| crystal | symmetry | case | functional | remark | result |
|---|---|---|---|---|---|
| Al substituting for one Mo atom at a depth of 0.7 Å in Mo(111) | - | - | r2SCAN+rVV10 on rescaled rev-vdW-DF2 geometries | the same calculation in rev-vdW-DF2 missed its lab check on pure metals | energy to replace one molybdenum atom with aluminum using the elemental solids as reservoirs -0.81 eV; segregation energy E_seg with respect to the same type of site at a depth of 5.2 Å (negative if this site is favoured) -0.70 eV |
| gaseous GaMe2(OSiMe3) | - | - | PBE0-D3(BJ) | - | Ga-C bond length (central atom to ligand) 1.944 Å; Ga-O bond length (central atom to ligand) 1.789 Å; IAO atomic charge at the Ga center 1.04 e; Q_Bader of the central Ga 1.49 e |
| regular O atom near the interface of amorphous Al2O3 on β-Ga2O3(-201) | - | 5.0 Å into the amorphous Al2O3 from interface 1, total charge +1, reaction: O-H → H on another O, sought towards the channel's middle | HSE06 + transition-state theory with a kT/h prefactor | one path at one site in one model; the products have a lower arrangement; not checked against measurements | zero-point-corrected log10 of the reverse reaction rate in s⁻¹ at 125 °C 7.4; zero-point-corrected log10 of the reverse reaction rate in s⁻¹ at 400 °C 9.9 |
| wurtzite GaN | P63mc | B on Ga's site, charge +1, spin 1/2, about C3v symmetry, nucleus: Ga with 4 N at 1.93 to 1.94 Å, 1.93 Å from the atom with the most spin, mean of 3 alike | DD-PBE0 on HSE06 geometries | the isotropic part lacks core polarization | Fermi contact term for ⁶⁹Ga -93.9 MHz; ⁶⁹Ga anisotropic hyperfine parameter b (A∥ = a + 2b) -0.80 MHz |
| the aqueous equilibrium [Al(H2O)6]³⁺ + NH2OH ⇌ [Al(NH2OH)(H2O)5]³⁺ + H2O | - | ligand, in any protonation state: hydroxylamine | PBE0-D3(BJ)/SMD//B3LYP-D4 with no outer waters | the same calculation in ωB97M-V/SMD missed its lab check; the method's mean absolute error on like measurements is 8.8 log units | log₁₀ K_bind (25 °C) 5.8 |
| H2S adsorbed on Ir(111), with a quarter layer of O in fcc hollows (2×2) | - | coverage 0.98 per nm², intact | r2SCAN+rVV10 | not checked against measurements | adsorbate binding energy Eb (more negative = stronger binding) -1.51 eV |
| the gas-phase abstraction Ru(PhEt)(chd) + OH → Ru(cyclo[C(CHCH3)CHCHCHCHCH])(chd) + H2O | - | PhEt: ethylbenzene, chd: 1,3-cyclohexadiene | r2SCAN-D4//ωB97X-D3(BJ) | the same calculation in ωB97M-V missed its lab check on transition metals' reaction enthalpies | ΔHr(T = 298 K) -128.2 kJ/mol |
| gaseous V(CF3)Cl3 | - | name: trichloro(trifluoromethyl)vanadium | ωB97M-V without VV10//ωB97X-D3(BJ) | not checked against measurements | static isotropic electronic polarizability α_iso 14.8 Å^3 |
| OH-terminated amorphous SiO2 (4.1 OH nm⁻²) | - | pyridine adsorbed, supercell area of 1.45 nm² | transition-state theory on r2SCAN+rVV10 | not checked against measurements; one patch of a glass that a learned potential made; the slab has a lower form | Arrhenius activation energy of molecular desorption at 250 °C 1.09 eV; log10 of the attempt frequency for molecular desorption in s⁻¹ at 250 °C 16.7; log10 of the first-order rate constant for molecular desorption in s⁻¹ at 150 °C 3.8; log10 of the first-order rate constant for molecular desorption in s⁻¹ at 250 °C 6.3; log10 of the first-order rate constant for molecular desorption in s⁻¹ at 350 °C 7.9; log10 of the first-order rate constant for molecular desorption in s⁻¹ at 450 °C 9.1 |
| aqueous C3H4N2 | - | singlet, protonated at ring N; ligand, in any protonation state: imidazole | B3LYP-D4/C-PCM with 12 explicit outer waters | - | average number of hydrogen bonds donated to outer-sphere water molecules 1; average number of hydrogen bonds accepted from outer-sphere water molecules 1.7 |
| the gas-phase dissociative electron attachment e⁻ + RhMe(CO) → RhMe⁻ + CO | - | - | PBE0-D3(BJ)//ωB97X-D3(BJ) | not checked against measurements | thermodynamic threshold (T = 0 K) 1.34 eV |
| the reaction SiHOCH(CH2N(CH3)2)(CH3)* → SiOCH(CH2N(CH3)2)(CH3)* + H* on Cu(111) | - | - | harmonic transition-state theory on optB88-vdW//rev-vdW-DF2 | the same calculation in rev-vdW-DF2 missed its lab check on barriers; a lower path, on which other bonds change too, may exist | log₁₀ of the forward rate constant kf (s⁻¹) at 200 °C 6.9; log₁₀ of the forward rate constant kf (s⁻¹) at 300 °C 8.0; log₁₀ of the forward rate constant kf (s⁻¹) at 400 °C 8.8; log10 of the backward rate constant in site⁻¹ s⁻¹ at 300 °C and unit coverages 10.1 |
| unimolecular decomposition of NbOF(g) to NbF(g) and O(g) | - | - | ωB97M-V//ωB97X-D3(BJ) | not checked against measurements | BDE at 0 K 7.35 eV |
| isolated neutral Y–Mo atom pair | - | lowest-lying state found, measured from the free-atom dissociation limit | scalar-relativistic MP2 | not checked against measurements; less sure, as one determinant describes the pair poorly | interatomic potential energy U(r) at r = 2 Å -1.097 eV |
| gaseous GeMeCl⁺ | - | doublet, cation of: chloro(methyl)germanium | ωB97X-D3(BJ) | - | Hirshfeld partial charge on germanium 0.73 e; net Hirshfeld charge on the Me ligand 0.21 e; Hirshfeld partial charge on chlorine 0.06 e; Hirshfeld Nα − Nβ for the Ge atom 0.58; CH3 spin population (Hirshfeld) 0.28; Hirshfeld Nα − Nβ for the Cl atom 0.14 |
| AlHMe2 adsorbed on bare TiN(100) | - | coverage 0.86 per nm², intact | r2SCAN+rVV10 | - | slab deformation energy 0.23 eV; E(adsorbate in adsorbed geometry) − E(relaxed free adsorbate) 0.55 eV; ΔE_int of the deformed adsorbate and slab -3.36 eV; non-local dispersion part of the adsorption energy -0.40 eV |
| a-InGaZnO4 obtained at a quenching rate of 3 K ps⁻¹ | - | Ga atom (bonded to 4 O at 1.80 to 1.90 Å), defect-free quenched configuration #3 | HSE06 on r2SCAN geometries | such values missed their lab check; a learned potential made the glass | ⁷¹Ga quadrupole coupling C_Q (eQV_zz/h) -21.6 MHz |
| α-In2Se3 homobilayer (both tetrahedrally coordinated sides at the outer surfaces) switching from AbBcA BaCcB to AbBcA CbAaC by interlayer sliding | - | P = 1 GPa along the layer normal, ABC notation starting at the bottom, uppercase for anion sites | optB86b-vdW | not checked against measurements; a layer's own planes slip at some shifts, so it may keep its form only by symmetry | lattice constant (fixed at the monolayer value) 4.047 Å; change in the potential step ΔV = V(vacuum above) − V(vacuum below) -80.6 mV; magnitude of ΔP_2D/2 on switching (out-of-plane dipole per unit area) 0.357 pC/m |
| zinc-blende GaP | F-43m | interstitial Ga, charge 0, spin 1/2, about Cs symmetry, nucleus: Ga with 3 P at 2.30 to 2.43 Å and 1 Ga at 2.67 Å, part of the defect and with the most spin | PBEsol on HSE06 geometries | this charge is never the stable one; the state is in doubt; the isotropic part lacks core polarization | Fermi contact term for ⁶⁹Ga 1400 MHz; ⁶⁹Ga anisotropic hyperfine parameter b (A∥ = a + 2b) 64.8 MHz |
| the gas-phase dissociation GaH(NMe2) → Ga(NMe2) + H | - | - | CCSD(T)//ωB97X-D3(BJ) | not checked against measurements | BDE at 0 K 1.31 eV |
| Al | Fm-3m, no. 225 | freestanding 1.13 nm thick membrane with (110) surface orientation, made, thickness of 8 atomic planes | RPBE on rescaled r2SCAN geometries | this method missed its lab check on elements' work functions | electron work function 4.08 eV |
| silicon (100)-(2×1) with a single hydrogen on each dimer atom | - | etch step (*Si)2(*SiH)SiF + HF(g) + H2O(g) → (*Si)2SiF2 + *SiH2 + H2O(g) (HF breaking the Si-Si dimer bond, with H2O as the proton's relay), cell area 1.18 nm² | ωB97M-V//r2SCAN+rVV10 | r2SCAN+rVV10 missed its lab check on barriers | activation energy from the adsorbed state 1.12 eV; saddle-point energy relative to the separated reactants 0.35 eV; reverse barrier height referenced to the adsorbed products 2.22 eV |
| one bismuth atom on free-standing monolayer 1H-WS2 with a vacancy of one tungsten and three of its sulfur neighbours (cut from the upper face) | - | adsorption from the upper side, 77 sheet atoms per supercell | r2SCAN+rVV10 | - | highest occupied eigenvalue aligned to the electrostatic vacuum potential on the atom's side -5.30 eV; lowest unoccupied eigenvalue aligned to the electrostatic vacuum potential on the atom's side -4.94 eV |
| Rh self-diffusion along the Σ7 (321)[-111] symmetric tilt grain boundary in fcc Rh | - | - | r²SCAN | this method missed its lab check | V_Rh formation energy 1.08 eV; E_f(Rh_i) 1.77 eV |